Computed values

Formula	System	Method	Remark	Stable charge across the gap of Si [e]
a Si dangling bond (backed by three Si) with N in place of the Si near the interface of Al2O3 on Si(001)	0.9 Å into the Si from interface 1, the upper (001) face of Si against Al2O3	HSE06	one site in one model; shallow levels aren't counted	0.00
V_Si near the SiO2/Si(001) interface, model 3	depth 2.0 Å in Si (interface 2), site coordinated by 4 Si	TASK	one site in one model; shallow levels aren't counted; the defect moves or rebonds away from this site; includes a wider rearrangement of the stack	0.00
Si dangling bond (backed by two N and one O) with added SH near the interface of Si4O5N2 on Si(001)	z = 1.9 Å into amorphous Si4O5N2, with z = 0 at interface 1	r²SCAN	one site in one model; shallow levels aren't counted; a lower structure may be missing	0.00
N DB with two Si back bonds near the Si3N4/(001) Si interface	distance from interface 1 into the Si: 0.7 Å	TASK	one site in one model; shallow levels aren't counted	-1
a Si dangling bond (backed by two Si and one O) with added OH near the interface of HfO2 on Si(001)	0.5 Å into the Si from interface 1, the upper (001) face of Si against HfO2	HISS	one site in one model; shallow levels aren't counted; a lower structure may be missing	0.00
N DB with two Si back bonds near the Si2N2O/(001) Si interface	z = 4.6 Å into amorphous Si2N2O, with z = 0 at interface 1	r²SCAN	one site in one model; shallow levels aren't counted	-1
O-vacancy defect near the interface between HfSiO4 and Si(001)	bottom Si(001)/a-HfSiO4 interface #2, 5.7 Å into the a-HfSiO4, site bonded to 2 Si	HSE06	one site in one model; shallow levels aren't counted	0.00
an O vacancy near the interface of Hf0.5Zr0.5O2/SiO2 on Si(001)	0.4 Å into the amorphous SiO2 from interface 3, the second interface of SiO2 with Hf0.5Zr0.5O2, at a site bonded to 1 Hf + 1 Si + 1 Zr	TASK	one site in one model; shallow levels aren't counted	0.00